compound & symmetry & case & method & volume [Å³ per atom] \\
\hline
barium bismuth niobium oxide (Ba2BiNbO6) & I4/m, #87 & - & DFT-PBEsol & 15 \\
Co3CuAl4 intermetallic & P4/mmm, #123 & +1.2% uniaxial strain along [100] & DFT (r2SCAN) & 12 \\
Li2TeCl6 & P-31m, #162 & P-31m order with 33% unlike pairs & DFT (LDA) & 20 \\
Pt5Ni2 intermetallic & I4/mmm, #139 & +1.5% uniaxial strain along [110] & MACE-MPA-0 (machine-learned potential) & 15 \\
Ag5Al4 intermetallic & P-1, #2 & +0.75% uniaxial strain along [001] & SevenNet-0 (machine-learned potential) & 17 \\
manganese aluminum germanide (MnAl2Ge) & Cmcm, #63 & spins alternating (001) planes & DFT (r2SCAN) & 15 \\
magnesium beryllium nickel selenide (Mg5BeNiSe8) & Immm, #71 & - & DFT (r2SCAN) & 20 \\
Sn2BAs & Cmcm, #63 & - & DFT (r2SCAN) & 21 \\
Ru3Ni2Al5 intermetallic & P2/m, #10 & -0.75% biaxial strain in the (001) plane & MACE-MPA-0 (machine-learned potential) & 13 \\
ZnGaSnBi3 intermetallic & Imm2, #44 & - & DFT (r2SCAN) & 34 \\
HfSnPt2S8 & C2/m & - & DFT-PBEsol & 21 \\
Sn3Se2Te & P-3m1 & started as P-3m1 & rev-vdW-DF2 & 29 \\